DFT results

Task: estimate the PBEsol result for Ca2Pt3Au3Al4 (Cmmm) (remark: doubtful).
Answer: N(E) within ~0.4 eV of E_F 0.440 states/eV per atom

Task: estimate the HSE06 result for WNb3O6 (R3).
Answer: N(E) within ~0.4 eV of E_F 0.465 states/eV per atom